Simulation summary

DFT (r2SCAN) run on Sc-Mg-Ni compound ScMg3Ni4 (space group P4/mmm, tetragonal) finished: spontaneous magnetization = 0.075 T, spin polarization of the density of states at the Fermi level = 8 %